## tetragonal CuHg<sub>2</sub>InSe<sub>4</sub> (space group I-4)
DFT-LDA results
remark: doubtful: it includes the strain energy of another functional's geometry
heat of formation: -0.3 eV per atom

## rhombohedral Ba<sub>3</sub>LaY<sub>3</sub>O<sub>9</sub> (space group R3)
r²SCAN results
density: 5.614 g/cc
⟨d<sub>NN</sub>⟩: 2.319 Å
lattice constant a: 6.129 Å
c lattice constant: 26.23 Å
average distance between Y and its 6 nearest neighbours: 2.298 Å
average distance between La and its 6 nearest neighbours: 2.425 Å